Calculated properties

AgLiP2S6 [C2, no. 5], ε_biax = -1.5% in the (010) plane; PBEsol; volume 20 Å³/atom
Y3Sc2AlN6 [P3m1], +1.2% uniaxial strain along [11-20]; PBE; volume 13 Å³/atom